MnFe2Pd intermetallic (P6_3/mmc) by r2SCAN meta-GGA -> formation energy 0.07 eV per atom
Sc2Mn2Lu2Tl3NaS10 (P3m1) by r2SCAN meta-GGA -> density 5.45 g/cm³, energy above competing phases 10 meV/atom, cohesive energy 4.61 eV/atom
copper zirconium titanium oxide Cu4ZrTi2O8 (P2/m) by r2SCAN meta-GGA -> calculated band gap 1.09 eV
barium calcium oxide Ba3Ca2O5 (Cm) by r2SCAN meta-GGA -> volume 18.3 Å³ per atom
CaNiMoO6 (P-1) by r2SCAN+U (remark: the magnetic order is undecided) -> largest atomic moment 1.51 μB, magnetisation 0.11 T, size of the spin polarisation at Fermi level 100 %, lead of parallel spins over the best other order 0.0 meV per magnetic atom
NaBaPoBr (P4/nmm), (101) surface by r2SCAN meta-GGA (remark: perhaps lowered by a distortion) -> surface energy 0.24 J/m²
Th5Pt4Cd intermetallic (P4/m) by r2SCAN meta-GGA -> density 13.61 g/cm³, energy above competing phases 27 meV/atom, cohesive energy 6.40 eV/atom, states at Fermi level 0.81 per eV per atom
MoAlSiO5 (Pmc2_1) by r2SCAN meta-GGA -> bulk modulus 141 GPa
sodium ruthenium oxide Na2RuO4 (Fddd) by HSE06 hybrid DFT -> calculated least direct gap 2.43 eV
scandium molybdenum oxide Sc2MoO5 (P2_1/c) by r2SCAN meta-GGA -> magnetic moment 0.00 μB per atom
cobalt iron ruthenium sulfide Co2FeRuS5 (Cm) by r2SCAN+rVV10 -> formation energy -0.38 eV per atom
zinc aluminum tin oxide ZnAl2SnO6 (P-3m1) by r2SCAN+rVV10 -> formation energy -2.38 eV per atom
cobalt niobium fluoride CoNbF6 (I4/m) by r2SCAN+U -> formation energy -2.90 eV per atom
nickel copper phosphide NiCu4P2 (I4/m) by r2SCAN+rVV10 -> formation energy -0.06 eV per atom
zinc titanium telluride Zn2TiTe4 (Pnnm), without spin polarization by r2SCAN+rVV10 -> formation energy -0.60 eV per atom
lanthanum tungsten oxide LaWO5 (Cmmm) by r2SCAN+rVV10 -> formation energy -2.64 eV per atom